{"compound": "tetragonal Ni3P(110)/sodalite-type Ca4Al6O13(100) interface", "method": "r2SCAN+rVV10", "shortest distance across [Å]": 1.95, "interface dipole [eV]": 2.29}
{"compound": "film of Sc(0001) on wurtzite-type BeO(10−10)", "method": "r2SCAN+rVV10", "spacing [Å]": 2.21}